Compound; Space group; Theory; Energy of mixing from LaPS and LaPSe in the Pnma structure [meV/atom]
La2P2SSe; Pnma; PBEsol; 19.44